Calculated properties

At the r²SCAN+rVV10 level, a free-standing (110) film of 8 cation layers cut from monoclinic (P21/c) ZrO2 (with 3 × (O replaced by NH) on each face per 39 Å² cell) (remark: not checked against measurements) shows an average bond length in cation layer 1 from the surface (averaged over both surfaces) of 2.100 Å, an average bond length in cation layer 2 from the surface (averaged over both surfaces) of 2.174 Å, an average bond length in cation layer 3 from the surface (averaged over both surfaces) of 2.148 Å and an average bond length in cation layer 4 from the surface (averaged over both surfaces) of 2.142 Å. At the r²SCAN+rVV10 level, a free-standing (100) film of 6 cation layers cut from polar orthorhombic (Pca21) Hf0.5Zr0.5O2 (polar axis c, Hf and Zr in alternate planes, with 1 × (O replaced by 2 Cl) on each face per 26 Å² cell) (remark: not checked against measurements) shows an average nearest-neighbour bond length in cation plane 1 starting from the polarisation's positive face of 2.160 Å, an average nearest-neighbour bond length in cation plane 2 starting from the polarisation's positive face of 2.142 Å, an average nearest-neighbour bond length in cation plane 3 starting from the polarisation's positive face of 2.141 Å, an average nearest-neighbour bond length in cation plane 4 starting from the polarisation's positive face of 2.142 Å, an average nearest-neighbour bond length in cation plane 5 starting from the polarisation's positive face of 2.142 Å and an average nearest-neighbour bond length in cation plane 6 starting from the polarisation's positive face of 2.154 Å. According to r²SCAN+rVV10, a free-standing (110) film of 4 cation layers cut from non-polar orthorhombic (Pbcn) HfO2 (indexed on a 4.9 × 5.7 × 5.2 Å cell, with 2 H2O taken up on each face per 39 Å² cell) (remark: not checked against measurements) has an average bond length in cation layer 1 from the surface (averaged over both surfaces) of 2.078 Å and an average bond length in cation layer 2 from the surface (averaged over both surfaces) of 2.081 Å.